First-principles data

crystal & case & functional & remark & ionization potential [eV] \\
\hline
CdPb3O4 & two-dimensional (2D) nanosheet, strained +2.4% along both in-plane axes & rev-vdW-DF2 & doubtful & 4.47 \\
P & two-dimensional (2D) nanosheet & r2SCAN meta-GGA & - & 5.21 \\